* Ti2VMo5 [I4/mmm], neutral V vacancy, 32-atom cell, from the pure elements: HSE (remark: doubtful: it includes the strain energy of another functional's geometry) defect formation enthalpy ΔHf 3.76 eV
* Pt2PdGe4 [R-3m], (11-20) surface, 9.9 Å film: HSE work function 4.72 eV
* SrZnSn2 [P2_1/m], (010) face, t_film = 11.3 Å: r²SCAN average nearest-neighbor distance ⟨dNN⟩ 2.892 angstrom, z_max − z_min of the slab's atomic positions 9.772 angstrom, separation of the closest pair of atoms 2.618 angstrom
* Pt9CuSn2 [P4/mmm], neutral tin vacancy, 24-atom cell, chemical potentials of the pure elements: HSE (remark: doubtful: it includes the strain energy of another functional's geometry) defect formation enthalpy ΔHf 3.28 eV